First-principles data

V_In near the Al2O3/In0.5Ga0.5As(110) interface (2.6 Å into the In0.5Ga0.5As from interface 2, lower (110) In0.5Ga0.5As surface against Al2O3, 4 As nearest neighbours) was studied in HSE06 (remark: one site in one model; shallow levels aren't counted; includes a wider rearrangement of the stack; the defect moves or rebonds away from this site), where its stable charge across the gap of In0.5Ga0.5As equals -1 e.